First-principles data

compound, space group, method, remark, density of states within about 0.2 eV of the Fermi level [states/eV per atom]
GaSc₃Si, "Pm-3m, #221", rev-vdW-DF2, doubtful, 0.626